In5GaP3As3 [Pm], neutral Ga-on-In antisite (site 5 of 5), 24-atom cell, from the pure elements | r²SCAN | defect formation energy: 0.0 eV
MgZnTe2 [Pnma], neutral Zn vacancy, 32-atom cell | r²SCAN (remark: doubtful: the moment doesn't fit the electron count, so bands are partly filled on this k-mesh) | net magnetic moment of the simulation cell (spin only): 1.399 μB | maximum spin magnetic moment on a single atom: 0.376 μB
Mg$_{8}$LaZn$_{4}$ [C2/m, #12], substitutional Li on the Mg site (12-fold site), 1 in 16 | MS0 (remark: doubtful: it includes the strain energy of another functional's geometry) | energy of substitution: -0.1 eV
Nb8V [I4/mmm], W substituting for Nb (14-fold site), 12.5% W | vdW-DF3-opt2 | density of states N(E) averaged over approximately E$_{F}$ ± 0.4 eV: 1.302 states/eV per atom
Mg$_{6}$Rh$_{2}$Pd [P-3m1, #164] | r²SCAN | a-axis length: 4.530 angstrom | unit-cell edge length c: 8.464 angstrom
YIn$_{2}$GaAl$_{3}$N$_{7}$ [Cm, #8] | HSE | ρ: 5.258 g/cm³ | mean nearest-neighbor separation: 1.960 angstrom | a-axis length: 14.58 angstrom | lattice parameter b: 3.299 angstrom | unit-cell edge length c: 8.005 angstrom | lattice angle β of the conventional cell: 111.4 °
Sr4PtAg [P4/mmm], Cd substituting for Ag, 1 in 4 | r2SCAN+SOC | density of states N(E) averaged over approximately E$_{F}$ ± 0.4 eV: 0.721 states/eV per atom
PtSnS [Pca21] | HSE | calculated electronic band gap: 1.0 eV
ZrSi$_{2}$ [C2/c, #15], substitutional Bi on the Si site (next to 4 Si and 4 Zr), 1 in 20 | r2SCAN+rVV10+SOC | density of states N(E) averaged over approximately E$_{F}$ ± 0.4 eV: 0.309 states/eV per atom
Ga$_{4}$Se$_{3}$Te$_{3}$(010) slab [Cm, #8], 4.0 Å film | r2SCAN+rVV10 | ionization energy: 5.7 eV
W$_{2}$Ir$_{3}$RhAl$_{2}$ [I4mm, #107] | HSE | bulk modulus B$_{0}$: 303 GPa
Ir$_{3}$PtCu$_{4}$ [C2/m, #12] | TPSS (remark: doubtful: it includes the strain energy of another functional's geometry) | heat of formation: 0.2 eV/atom
Ti2TaCo [P4/mmm] | mBEEF | calculated electronic band gap: 0.0 eV
Hf4GaSnN2 [P-6m2], Zr substituting for Hf (site 2 of 2), 1 in 16 | r2SCAN+SOC (remark: doubtful) | density of states N(E) averaged over approximately E$_{F}$ ± 0.4 eV: 0.343 states/eV per atom
La$_{3}$Ga$_{4}$ [Immm, #71] | BLYP | heat of formation: -0.6 eV/atom
Mg$_{2}$La$_{3}$In(110) slab [P4/mmm, #123], 11.0 Å film | HISS | density of states N(E) averaged over approximately E$_{F}$ ± 0.2 eV: 0.838 states/eV per atom
Ti$_{3}$Fe [Cmcm, #63], neutral Ti vacancy (14-fold site), 24-atom cell, Fe-rich | PET-OMat-S (machine-learned potential) | defect formation energy: 2.1 eV
Y$_{2}$FeGa$_{6}$ [Fm-3m, #225] | GGA-PBEsol | net magnetization: 0.2 Bohr magnetons per atom
HfPt3Pd4 [Immm], (010) surface, 4.0 Å film | TM (remark: doubtful) | density of states N(E) averaged over approximately E$_{F}$ ± 0.2 eV: 0.926 states/eV per atom
Sc$_{2}$CrF$_{8}$(110) slab [C2/m, #12], 15.3 Å film | HSE | mean nearest-neighbor separation: 1.993 angstrom | height difference between the highest and lowest nuclei in the film: 16.15 angstrom | shortest nearest-neighbor distance: 1.817 angstrom
Si5Ge4Sn [Cm], neutral Sn-on-Ge antisite (next to 2 Ge, 1 Si and 1 Sn), 30-atom cell | LC-ωPBE | calculated widest DOS gap near the Fermi level E$_{F}$: 4.705 eV | calculated energy separation between the highest filled and lowest empty states: 4.705 eV
BaMnP$_{2}$O$_{7}$ [P-1, #2] | EV93 | maximum spin magnetic moment on a single atom: 4.543 μB
fluorite PaO$_{2}$(110) slab, 3.8 Å film | HISS | calculated electronic band gap: 0.0 eV
Nb$_{5}$Al$_{3}$(101) slab [I4/mcm, #140], 6.8 Å film | r2SCAN+D3(BJ)-ATM | WF: 4.4 eV